compound; symmetry; system; functional; remark; result
PdNiGe2; Pmn21, #31; uniaxial strain ∥ [010]: +2.4%; DFT-PBEsol; -; "density of states within about 0.2 eV of the Fermi level 0.316 states/eV per atom; uniaxial stress, positive in tension 1.952 GPa"
W2MoNbTe8; P3m1, #156; 4 GPa; rev-vdW-DF2; doubtful; density of states within about 0.4 eV of the Fermi level 0.270 states/eV per atom
Bi4PO4I; C2/m, #12; biaxially strained by +0.75% in the (001) plane; SevenNet-l3i5 (machine-learned potential); -; volume 20.7 Å³ per atom
Chevrel-phase LiMo6Se8; R-3, #148; -; revPBE; -; density of states within about 0.4 eV of the Fermi level 0.551 states/eV per atom
Cd4SSe2Te; Pm, #6; +2% biaxial strain in (001), no Poisson relaxation; Stillinger-Weber (force field); -; "energy relative to the unstrained cell 8.412 meV/atom; mean in-plane stress, positive in tension 2.301 GPa"
Bi2As2SeTe5; -; nanosheet, lattice parameters set to Bi2Sb2SeTe5 values; optB86b-vdW; -; calculated smallest direct gap 0.866 eV
Pd7Ga3; C2/m, #12; biaxially strained by -1% in the (001) plane; DFT-PBE; -; volume 15.0 Å³ per atom
NaLiBi2O6; R32; -; HSE06@PBE; -; calculated band gap 1.45 eV